DFT-r2SCAN run on As24 Ga31 Re1 Sb8 in R3m finished: volume per atom = 24.2 Å³ per atom
DFT-r2SCAN run on Co3 Ge2 Si1 in P1 finished: total magnetic moment per atom = 0.00 μB per atom
DFT-r2SCAN run on Ba2 Gd2 O5(102) slab in P4mm finished: surface energy = 0.64 J/m²
DFT-r2SCAN run on YSc2N3 in C2/m finished: total magnetic moment per atom = 0.00 μB per atom
RPBE run on Ag3 In2 in P-3m1 (remark: relaxed again to a volume 9% larger than its try's) finished: RPBE ΔE_ads(*H) = 0.50 eV
DFT-r2SCAN run on Ag16Cu8RuO4(PO4)7 in P1 (remark: the magnetic order is undecided) finished: total magnetic moment per atom = 0.02 μB per atom
DFT-r2SCAN run on Ba2 P2 Zn1 in Ibam finished: formation energy = -1.11 eV/atom
DFT-r2SCAN run on Ti8NiCu3 in P4/mmm finished: formation energy = -0.16 eV/atom
r2SCANh run on Co1 Ga2 O4 in Fd-3m finished: formation energy = -1.95 eV/atom
DFT-r2SCAN run on Ga4 Hg1 Sb4 Te1 in R3m finished: incompressibility = 50 GPa
DFT-r2SCAN run on Zn2AsN3 in Cmc21, neutral Zn vacancy, Zn-rich finished: E_form = 4.46 eV
DFT-r2SCAN run on Zr2CuAl5 in I4/mmm finished: formation energy = -0.51 eV/atom
r2SCAN+rVV10 run on Ca1 Nb2 O6 in Fm-3m finished: formation energy = -3.02 eV/atom [experiment: Ca1 Nb2 O6 (Pbcn): formation enthalpy -2675.2 kJ/mol (298 K)]
the RPA on formation and cohesion (on r2SCAN's orbitals) run on As1 Ge1 Te2 in P4/mmm finished: random-phase-approximation (RPA) formation energy = 0.12 eV/atom, cohesive energy E_coh from ACFDT-RPA = 2.66 eV/atom
DFT-r2SCAN run on Ti4CuAg in P4/mmm, neutral Cu vacancy finished: change in total cell magnetization due to one vacancy = 0.00 Bohr magnetons
DFT-r2SCAN run on Mn6 Sc1 Si6 in P6/mmm finished: maximum on-site magnetic moment = 2.20 Bohr magnetons, net magnetization = 0.00 T, absolute spin polarisation at the Fermi level = 0.00 %, energy of the lowest non-ferromagnetic order relative to the ferromagnetic state = -11 meV per magnetic atom
DFT-r2SCAN run on LiIrGa in P63/mmc, (10-10) surface finished: surface energy = 1.18 J/m²
DFT-r2SCAN run on Al2 Fe3 Ga1 in P4/mmm finished: incompressibility = 141 GPa
DFT-PBEsol run on Zr6FeSn2 in P-62m finished: volume per atom = 20.7 Å³ per atom
DFT-HSE06 run on orthorhombic BeSiN2 in Pna21 finished: HSE06 conduction-band complexity factor = 2, HSE06 conduction-band effective mass in the light-mass direction = 0.35 m_0, HSE06 electron effective mass along the heaviest direction = 0.57 m_0, minimum vertical separation between the two lowest conduction bands near the CBM (HSE06) = 0.27 eV, assured N_v*K* for electrons (HSE06) = 2, assured electron density-of-states effective mass (HSE06) = 0.75 m_0
RPBE run on B2 Co9 Ge4(110) slab in I-42m finished: surface energy = 1.32 J/m²
DFT-r2SCAN run on Al1 Co1 Ga14 O24 in P1 finished: formation energy = -2.11 eV/atom
DFT-r2SCAN run on Co4GaGe3 in R3, no spin finished: volume per atom = 12.0 Å³ per atom
the study of a defect (r2SCAN, against HSE06's band edges) run on ordered ZnSn0.5Si0.5P2 in I-4, lithium interstitial defect (Li_{i}) finished: defect formation energy (DFE) with E_F at the center of the band gap, under defect-favoring growth conditions = 0.76 eV, interstitial formation energy at mid-gap (elemental reference) = -0.33 eV
DFT-r2SCAN run on Au1 Y3 in Pnma finished: crystal density = 6.62 g cm⁻³, energy relative to competing phases = 23 meV per atom, E_coh per atom = 4.45 eV/atom, electronic density of states at the Fermi level N(E_F) = 0.95 per eV per atom
r2SCANh run on Zn8MnAl15O32 in C2/m finished: formation energy = -2.87 eV/atom
DFT-r2SCAN run on MnFe6Co5 in Cmmm, interstitial He finished: E_b of one added He atom = -4.63 eV, ΔV_rel(He_i) = 7.0 Å^3, net cell magnetic moment change ΔM for one added He atom = 0.11 Bohr magnetons
DFT-HSE06 run on Cu2ZnGeSeS3 in Cm finished: calculated smallest direct gap = 1.39 eV, calculated energy gap including spin-orbit interaction = 1.38 eV
DFT-PBEsol run on Al1 C2 Zr4(001) slab in Cmcm finished: surface energy = 1.91 J/m²
DFT-r2SCAN run on C1 Li3 O7 P1 Zn1 in P2_1 finished: crystal density = 3.03 g cm⁻³, energy relative to competing phases = 37 meV per atom, E_coh per atom = 5.00 eV/atom
DFT-r2SCAN run on Pt9 Sb1 Zn2 in P4/mmm finished: shear modulus G = 73 GPa, modulus of elasticity in tension = 198 GPa
DFT-r2SCAN run on Li5 Nb1 O5 in C2/c finished: crystal density = 3.04 g cm⁻³, E_coh per atom = 5.01 eV/atom